Simulation summary

PBEsol gives a TiO₂/SnO₂ superlattice (rutile phase, (101) stacking) (alternating 3 and 1 cation planes, zero stress) (remark: not checked against measurements; the rutile cell can't hold a distortion that may lower it) a formation energy from 0.75 rutile TiO₂ and 0.25 rutile SnO₂ of 56.6 meV per formula unit.